Computed values

crystal	space group	system	theory	remark	formation energy E_f [eV]
ordered GaSe0.75S0.25	P3m1	neutral vacancy on the S sublattice (V(S)), relative to the pure elements, supercell of 32 atoms	LDA	doubtful: it includes the strain energy of another functional's geometry	3.43
wurtzite BN	-	neutral H interstitial defect (H(i)), 36-site supercell, μ_B at the B-rich limit	PBE	doubtful: it includes the strain energy of another functional's geometry	5.43
Ti3Ta3Al2C4	P3m1	neutral C interstitial, 48-atom cell, from the pure elements	MACE-MPA-0 (machine-learned potential)	-	0.75
rutile MoO2	P42/mnm	neutral Mo vacancy, 24-atom cell, O-rich	revPBE	doubtful: it includes the strain energy of another functional's geometry	-4.26
Ge2Si5	R3m	neutral vacancy on the Si sublattice (V(Si)) (site 4 of 10), 42-site supercell, μ_Ge at the Ge-rich limit	PBE	doubtful: it includes the strain energy of another functional's geometry	3.01
Ba2PCl	R-3m	neutral antisite P on the Cl sublattice (P(Cl)), relative to the pure elements, supercell of 28 atoms	LDA	-	4.46
PdPtSi	I-4m2	neutral antisite Pt on the Si sublattice (Pt(Si)), relative to the pure elements, supercell of 24 atoms	PBEsol	-	3.39
Si2CGe	P3m1	neutral vacancy on the Ge sublattice (V(Ge)) (site 3 of 3), relative to the pure elements, supercell of 36 atoms	revPBE	doubtful: it includes the strain energy of another functional's geometry	-1.25
NbTaLiNaO6	C2	neutral vacancy on the O sublattice (V(O)) (site 1 of 3), relative to the pure elements, supercell of 30 atoms	LDA	doubtful: it includes the strain energy of another functional's geometry	6.43
Bi2Sb2Te5Se	P1	neutral vacancy on the Sb sublattice (V(Sb)) (site 2 of 2), relative to the pure elements, supercell of 30 atoms	PBE	-	1.66
W3NbS8	Pmm2	neutral vacancy on the W sublattice (V(W)) (site 1 of 3), relative to the pure elements, supercell of 24 atoms	MACE-MPA-0 (machine-learned potential)	doubtful: it includes the strain energy of another functional's geometry	4.40
SnGe4STe4	Cm	neutral Ge vacancy (site 1 of 4), 30-atom cell, from the pure elements	RPBE	-	0.89
YAl2	Fd-3m	neutral Y-on-Al antisite, 24-atom cell, Al-rich	r2SCAN	-	3.88
ordered PbS0.5Se0.5	R-3m	neutral vacancy on the Pb sublattice (V(Pb)), relative to the pure elements, supercell of 28 atoms	PBEsol	-	2.35
HfGeSi4N8	I-4	neutral vacancy on the Si sublattice (V(Si)), relative to the pure elements, supercell of 28 atoms	PBEsol	-	10.29
AlInSc2O6	R3	neutral H interstitial defect (H(i)), relative to the pure elements, supercell of 40 atoms	MACE-MPA-0 (machine-learned potential)	-	0.20
Al2Ga4As5N	Pm	neutral vacancy on the As sublattice (V(As)) (site 2 of 5), relative to the pure elements, supercell of 24 atoms	PET-OMat-S (machine-learned potential)	-	2.63
GeSb2Te4	R3m	neutral antisite Sb on the Ge sublattice (Sb(Ge)), relative to the pure elements, supercell of 28 atoms	MACE-MPA-0 (machine-learned potential)	doubtful: it includes the strain energy of another functional's geometry	0.06
Cd3ZnS4	P3m1	neutral Cd-on-Zn antisite, 32-atom cell, from the pure elements	revPBE	doubtful: it includes the strain energy of another functional's geometry	0.39
Nb2Ti5N7	C2/m	neutral vacancy on the Ti sublattice (V(Ti)) (site 1 of 3), relative to the pure elements, supercell of 42 atoms	PBE	-	2.37
Zn3HgMgS5	Cm	neutral vacancy on the Zn sublattice (V(Zn)) (site 2 of 3), relative to the pure elements, supercell of 30 atoms	MACE-MPA-0 (machine-learned potential)	-	3.83
Fe4LaP12	Im-3	neutral vacancy on the Fe sublattice (V(Fe)), relative to the pure elements, supercell of 34 atoms	rev-vdW-DF2	doubtful: it includes the strain energy of another functional's geometry	3.94
W2Ta2CN	P2/m	neutral vacancy on the W sublattice (V(W)), relative to the pure elements, supercell of 24 atoms	r2SCAN	doubtful: it includes the strain energy of another functional's geometry	1.42
Sn2Si3Ge5	Cm	neutral Si vacancy (site 1 of 2), 30-atom cell, from the pure elements	r²SCAN+rVV10	doubtful	2.44
Ga3InTe2S2	P3m1	neutral antisite S on the Te sublattice (S(Te)) (site 1 of 2), relative to the pure elements, supercell of 32 atoms	PBE+D3(BJ)	-	-0.86
CuAlCr4S8	F-43m	neutral S vacancy (next to 3 Cr and 1 Cu), 28-atom cell, from the pure elements	PET-OMat-S (machine-learned potential)	-	2.71
WMoGeSi3	Amm2	neutral Mo-on-Ge antisite, 36-atom cell, from the pure elements	PBEsol	-	2.99
InScYN3	P3m1	neutral antisite In on the Sc sublattice (In(Sc)), relative to the pure elements, supercell of 24 atoms	PBEsol	-	4.41
parascandolaite (MgKF3)	-	neutral vacancy on the Mg sublattice (V(Mg)), relative to the pure elements, supercell of 40 atoms	SevenNet-0+D3(BJ) (machine-learned potential)	-	12.22
Al2Ga3InP6	P-4m2	neutral antisite Al on the P sublattice (Al(P)) (site 1 of 3), relative to the pure elements, supercell of 24 atoms	PET-OMat-S (machine-learned potential)	-	3.26
Pb4SnS3Te2	Cm	neutral vacancy on the Pb sublattice (V(Pb)) (site 2 of 4), relative to the pure elements, supercell of 30 atoms	LDA	-	1.69
Si5GeN8	Pm	neutral Ge-on-Si antisite (site 2 of 5), 42-atom cell, from the pure elements	SevenNet-0 (machine-learned potential)	-	2.53